Simulation summary

DFT-PBEsol predicts that substitutional tantalum on the tin site in rock-salt SnTe (1/16 substitution) has a ΔE<sub>sub</sub> of 2.45 eV.

DFT-PBEsol gives substitutional tellurium on the selenium site in Ag<sub>2</sub>HgSnS<sub>2</sub>Se<sub>2</sub> in C2 (1/8 substitution) a calculated electronic gap between occupied and empty levels of 0.000 eV.

DFT-r2SCAN gives substitutional indium on the gallium site in Ca<sub>3</sub>GaO in Pm-3m (1/8 substitution) a ΔE<sub>sub</sub> of -0.27 eV.

DFT-r2SCAN predicts that IrMnO4 in I41md has a length of lattice vector a of 6.302 Å and a lattice constant c of 6.006 Å.

DFT-HSE06 gives Zn substituting for Pd (site 3 of 3) in Co4Pd3Ni3 in P3m1 (16.7% Zn) (remark: doubtful: the cell isn't fully relaxed) an average DOS within approximately ±0.4 eV of the Fermi level of 0.383 states/eV per atom, a near-E<sub>F</sub> spin polarization of -35.97 %, a total spin magnetic moment of the cell of 23.17 Bohr magnetons and a highest spin moment of any atom of 2.317 Bohr magnetons.

DFT-PBEsol gives substitutional tantalum on the niobium site in NbCo<sub>4</sub>Ni in F-43m (1/4 substitution) a ΔE<sub>sub</sub> of -0.18 eV.

rMS-RPBEl predicts that a (101) slab of SnGe<sub>4</sub> in I4<sub>1</sub>/a (slab thickness 9.9 Å, H-passivated) has a CBM depth below vacuum of 3.44 eV.

HSE06+D3(BJ) gives HfSnSSe3 in P3m1 a calculated maximum bandgap in the neighbourhood of the Fermi energy of 0.955 eV and a calculated electronic gap between occupied and empty levels of 0.955 eV.

DFT-PBEsol gives a (110) slab of HfTiPdCu in P4mm (d<sub>slab</sub> = 4.5 Å) a surface formation energy of 1.86 J/m².

DFT-HSE06 predicts that a neutral oxygen-site vacancy (site 2 of 2) in Tl<sub>2</sub>CO<sub>3</sub> in C2/m (supercell size: 36 atoms, reference: pure elements) (remark: doubtful: it includes the strain energy of another functional's geometry) has an E<sub>form</sub> of 4.12 eV.

r2SCAN+D3(BJ) gives neutral antisite germanium on the molybdenum sublattice in WMoGeSi<sub>3</sub> in P4/mmm (48-atom supercell) an average DOS within approximately ±0.4 eV of the Fermi level of 0.185 states/eV per atom.

DFT-HSE06 predicts that a neutral native tin interstitial in Sn<sub>3</sub>Ge<sub>3</sub>Si<sub>10</sub> in Cm (32-atom supercell) has a calculated maximum bandgap in the neighbourhood of the Fermi energy of 0.233 eV and a calculated electronic gap between occupied and empty levels of 0.233 eV.

DFT-r2SCAN gives Ca2Ag2Al3Ga3 in C2 an average DOS within approximately ±0.4 eV of the Fermi level of 0.308 states/eV per atom.

DFT-HSE06 gives FrK2CrO4 in I-42m a net magnetization of 0.12 μB per atom.

DFT-PBEsol predicts that Fe substituting for Pd (12-fold site) in Pd7CuP2 in Fmmm (1 in 21) (remark: doubtful: it relaxed to a cell whose proportions differ from the given one's by over 8%) has a ΔE<sub>sub</sub> of 0.98 eV.

DFT-r2SCAN predicts that a neutral cobalt-site vacancy (site 4 of 7) in Ir<sub>5</sub>Co<sub>7</sub> in Pmm2 (iridium-rich, 48 atoms/cell) has an E<sub>form</sub> of 1.78 eV.

DFT-PBEsol predicts that TiNb<sub>3</sub>C<sub>2</sub>P<sub>2</sub> in P3m1 has a wavenumber of the lowest-lying optical phonon at the Brillouin zone centre (negative if imaginary) of 134.5 cm-1.

MACE-MPA-0+D3(BJ) (machine-learned potential) predicts that a neutral oxygen-site vacancy (next to 2 Be) in Cs<sub>2</sub>BeO<sub>2</sub> in C2/m (supercell size: 30 atoms, reference: pure elements) has an E<sub>form</sub> of 5.64 eV.

BLYP predicts that substitutional chromium on the tantalum site in C15 TaCo<sub>2</sub> in Fd-3m (1/8 substitution) has an average DOS within approximately ±0.4 eV of the Fermi level of 1.495 states/eV per atom, a near-E<sub>F</sub> spin polarization of -6.40 %, a total spin magnetic moment of the cell of 6.112 Bohr magnetons and a highest spin moment of any atom of 2.442 Bohr magnetons.

DFT-HSE06 predicts that substitutional tellurium on the magnesium site in MgC<sub>2</sub> in P4<sub>2</sub>/mnm (Te doping level: 12.5%) has a calculated maximum bandgap in the neighbourhood of the Fermi energy of 1.440 eV and a calculated electronic gap between occupied and empty levels of 1.440 eV.

r2SCAN-L gives Ta<sub>3</sub>Pd in Pm-3n an average DOS within approximately ±0.4 eV of the Fermi level of 1.001 states/eV per atom.

DFT-r2SCAN gives the (001) surface of Na2HgF4 in C2/m (10.2 Å film) a CBM depth below vacuum of 3.88 eV.

DD-PBE0 gives Cs2LiTlCl6 in Fm-3m a calculated electronic gap between occupied and empty levels of 3.842 eV.

DFT-PBEsol predicts that Na<sub>10</sub>LiCuAs<sub>4</sub> in P2/m has an alloy formation enthalpy from the R-3m parent compounds Na<sub>5</sub>CuAs<sub>2</sub> and Na<sub>5</sub>LiAs<sub>2</sub> of 1.710 meV/atom.